Calculated properties

lattice diffusion of Ga in fcc Cu was studied in r²SCAN (remark: this method missed its lab check), where its activation energy including any defect formation equals 1.87 eV.